Calculated properties

r2SCAN+rVV10+SOC predicts that a Pb atom occupying a Mg lattice site in rhombohedral Sn$_2$Mg$_2$Ca$_2$Ba (space group R$\bar{3}$m) (1/8 substitution) has an electronic density of states near the Fermi level (within about 0.4 eV) of 0.258 states/eV per atom.

HSE06 gives orthorhombic Ga$_6$InAs$_3$Sb$_4$ (space group Imm2) a theoretical largest spacing between adjacent energy levels near the Fermi level of 0.520 eV and a theoretical HOMO-LUMO energy gap ΔE$_{HL}$ of 0.520 eV.

HSE06 gives the neutral Pd vacancy (5-fold site) in tetragonal Ga$_4$CuPd$_3$Y$_2$ (space group P$\bar{4}$m2) (vs. pure elements, 30 atoms/cell) (remark: doubtful: it includes the strain energy of another functional's geometry) a formation energy E$_f$ of 1.9 eV.

LDA gives Pt3TaTeSe7 (space group Pm) a theoretical band gap of 0.0 eV.

r2SCAN+D3(BJ) gives a (100)-oriented surface of triclinic CuLi$_5$O$_4$ (space group P$\bar{1}$) (t$_{film}$ = 6.6 Å) a surface energy γ of 0.9 J m⁻².

HSE06 gives Ti3Ir4In (space group P4/mmm) an electronic density of states near the Fermi level (within about 0.4 eV) of 0.377 states/eV per atom.

PBEsol gives a neutral interstitial O atom in trigonal Ga$_6$As$_5$Sb (space group P3m1) (36 atoms per supercell) a theoretical HOMO-LUMO energy gap ΔE$_{HL}$ of 0.000 eV.

PBEsol gives trigonal Al$_2$BP$_2$As (space group P3m1) a heat of formation of -0.3 eV/atom.

optPBE-vdW gives the neutral Ge vacancy (3-fold site) in trigonal Ge$_2$Si$_5$C$_5$ (space group P3m1) (48 atoms per supercell) an electronic density of states near the Fermi level (within about 0.4 eV) of 0.192 states/eV per atom.

r²SCAN predicts that a Sb atom occupying a Te lattice site in orthorhombic InTeS (space group Cmcm) (1/12 substitution) has a lattice constant a of 4.002 Å, a lattice parameter b of 14.37 Å, a unit-cell parameter c of 5.596 Å, a mean dopant-site bond length (CN = 4) of 2.878 Å and a volumetric strain based on volume per atom of 0.298 %.

SevenNet-l3i5 (machine-learned potential) gives an O atom occupying a S lattice site (site 1 of 4) in trigonal Hf$_4$S$_4$Se$_3$Te (space group P3m1) (1/12 substitution) (remark: doubtful: it includes the strain energy of another functional's geometry) a ΔE$_{sub}$ of -2.2 eV.

r²SCAN gives YRh2B2C (space group Fmmm) a lattice constant a of 5.331 Å, a lattice parameter b of 5.334 Å, a unit-cell parameter c of 10.35 Å, a ρ$_{calc}$ of 7.409 g/cm3, an average nearest-neighbour interatomic distance of 1.918 Å and an average nearest-neighbor distance around Rh (CN = 4) of 2.179 Å.

r2SCAN50 predicts that As substituting for In in delafossite CuInO2 (space group R-3m) (1 in 7) has a theoretical largest spacing between adjacent energy levels near the Fermi level of 5.164 eV and a theoretical HOMO-LUMO energy gap ΔE$_{HL}$ of 5.164 eV.

r²SCAN gives the (11-20) surface of AlB2 (space group P6/mmm) (7.5 Å film) a workfunction of 5.0 eV.

vdW-DF-cx gives a (11$\bar{2}$0)-oriented surface of rhombohedral MgLiH$_3$ (space group R$\bar{3}$) (t$_{film}$ = 5.0 Å) a theoretical minimum direct energy gap of 3.102 eV.

r2SCAN+SOC predicts that a Re atom occupying a vanadium lattice site in A15 SnV$_3$ (1/24 substitution) (remark: doubtful: it includes the strain energy of another functional's geometry) has a ΔE$_{sub}$ of -0.3 eV.

r²SCAN predicts that the neutral Mo vacancy in monoclinic MoNb$_4$Si$_3$ (space group C2/c) (32 atoms per supercell) has an average nearest-neighbor outward relaxation at the defect site of -0.106 Å and a max. displacement of host atoms of 0.129 Å.

HSE06 gives a (100)-oriented surface of orthorhombic BiLaO$_3$ (space group Pnma) (t$_{film}$ = 6.5 Å) an electron affinity χ of 2.5 eV.

PBEsol predicts that the (001) surface of MnB (space group Cmcm) (4.4 Å film) has a workfunction of 4.9 eV.

HSE06 predicts that a (10$\bar{1}$0)-oriented surface of hexagonal PtRu$_4$ (space group P6$_3$/mmc) (t$_{film}$ = 4.7 Å) has a theoretical band gap of 0.0 eV.

PBEsol+D3 gives a Cl atom occupying an O lattice site in hexagonal SrHOBr (space group P6$_3$mc) (1/8 substitution) (remark: doubtful: differences from other cells or methods may come from unequal k-meshes, smearings or other settings) a largest atomic spin magnetic moment of 0.216 μB.

r²SCAN gives orthorhombic Pt$_6$Fe (space group Immm) an electronic density of states near the Fermi level (within about 0.4 eV) of 1.036 states/eV per atom, a spin polarization near the Fermi level of -7.75 % and a largest atomic spin magnetic moment of 3.354 μB.

optPBE-vdW gives orthorhombic Ni$_3$MnSr$_2$Ge$_4$ (space group C222) an electronic density of states near the Fermi level (within about 0.4 eV) of 0.631 states/eV per atom, a spin polarization near the Fermi level of 0.70 % and a largest atomic spin magnetic moment of 3.001 μB.

EAM (force field) predicts that the (110) surface of TaCoNiAl (space group F-43m) (8.3 Å film) has a surface energy γ of 1.6 J m⁻².